DFT results

cubic perovskite BaMoO3; DFT-r2SCAN; largest atomic moment 0.82 μB; magnetisation 0.00 T; size of the spin polarisation at Fermi level 0.00 %; lead of parallel spins over the best other order -115 meV per magnetic atom
Ti11O18 in P1; DFT-r2SCAN (remark: the magnetic order is undecided); largest atomic moment 0.13 μB; magnetisation 0.01 T; size of the spin polarisation at Fermi level 10 %; lead of parallel spins over the best other order 1 meV per magnetic atom
HfZr4TiSi4 in P4/m, No. 83; DFT-r2SCAN; largest atomic moment 0.85 μB; magnetisation 0.00 T; size of the spin polarisation at Fermi level 0.00 %; lead of parallel spins over the best other order -34 meV per magnetic atom
NbMn2Pd9 in P4/mmm, No. 123; DFT-r2SCAN; largest atomic moment 4.19 μB; lead of parallel spins over the best other order -5 meV per magnetic atom
Na2AgGdBr6 in R-3, No. 148; r²SCAN+rVV10 (remark: the magnetic order is undecided); largest atomic moment 6.97 μB; magnetisation 0.28 T; lead of parallel spins over the best other order 0.0 meV per magnetic atom
ScMoO4 in Pbcn; PBE0; largest atomic moment 0.51 μB; magnetisation 0.00 T; lead of parallel spins over the best other order -1 meV per magnetic atom
BaMnTeO6 in P312; DFT-r2SCAN; largest atomic moment 2.51 μB; magnetisation 0.00 T; lead of parallel spins over the best other order -3 meV per magnetic atom
CuNb4Te2Se6 in C2/m, No. 12; r²SCAN+D4; largest atomic moment 0.22 μB; magnetisation 0.00 T; size of the spin polarisation at Fermi level 0.00 %; lead of parallel spins over the best other order -5 meV per magnetic atom